Computed values

[r²SCAN+rVV10] a-SiO2 (4.1 OH/nm²), reaction O-H* + MoCp2H2 → O-MoH2(C5H5)* + CpH (MoCp2H2 = bis(cyclopentadienyl)dihydridomolybdenum), 1.45 nm² cell (remark: this method missed its lab check on barriers; one patch of a glass that a learned potential made; the adsorbed and transition states count from slightly different forms of the surface; the reference surface relaxed to a lower form; the slab has a lower form): activation barrier relative to the adsorbed state = 1.29 eV
[ωB97M-V//r²SCAN+rVV10] NH2/NH-terminated β-Si3N4(0001) (6.0 NH2 nm⁻², 6.0 NH nm⁻²), reaction Mo(CO)6 → Mo(CO)5* + CO (neutral ligand's displacement), 1.50 nm² cell (remark: not checked against measurements): E_a from the adsorbed state = 1.36 eV, apparent barrier referenced to separated reactants = 0.91 eV, activation energy of the reverse reaction starting from the adsorbed products = 0.80 eV, energetic span δE, max(E_j − E_i) with state j after state i, desorption included = 1.36 eV
[RPBE//r²SCAN+rVV10] otherwise H-passivated Si(110) surface, reaction SiH2Cl* + H* → SiH2* + HCl(g) (elimination from an adsorbed fragment; the group's Cl leaves with the other site's H, and its Si atom bonds to that site) at two bonded surface atoms (Si-SiH2Cl and Si-H), 1.25 nm² cell (remark: not checked against measurements; a lower path may exist): activation energy = 2.68 eV, activation energy of the reverse reaction starting from the adsorbed products = 0.58 eV
[HSE06-D3(BJ)//r²SCAN+rVV10 with a ωB97M-V cluster correction] otherwise H-passivated Si(110) surface, reaction SiH3CH3(g) → SiH2CH3* + H* (dissociative adsorption; SiH2CH3 goes to the Ge atom and H to the Si atom) at two bonded surface atoms (bare Si and bare Ge), 1.25 nm² cell (remark: r2SCAN+rVV10 missed its lab check on barriers): E_a from the adsorbed state = 0.60 eV, apparent barrier referenced to separated reactants = 0.03 eV, reverse barrier height E_b,rev = 2.22 eV, energetic span δE, max(E_j − E_i) with state j after state i = 0.60 eV
[optB88-vdW//r²SCAN+rVV10] amorphous Al2O3 with 7.2 OH per nm², reaction RuCp2 → Ru(C5H5)* + C5H5* (RuCp2 = bis(cyclopentadienyl)ruthenium), 1.11 nm² cell (remark: r2SCAN+rVV10 missed its lab check on barriers; a higher saddle may lie on the way; one patch of a glass that a learned potential made; the saddle covers only part of the step; the saddle may be that of another motion; the slab has a lower form): activation barrier relative to the adsorbed state = 3.32 eV, transition-state energy referenced to the reactants at infinite separation = 2.30 eV